r2SCAN+rVV10 run on Zr3Te7 (space group Pmmn) finished: volume = 31.6 Å³ per atom
r2SCAN run on Ta4Co6Rh5Ir (space group I-4m2), (111) facet finished: work function = 4.93 eV